HSE12s gives Y4BiAsO4 (Cmmm) (remark: doubtful: the cell and its end members may not have kept one structure) a ΔE_mix vs. I4/mmm Y2BiO2 and I4/mmm Y2AsO2 of 10.68 meV atom⁻¹.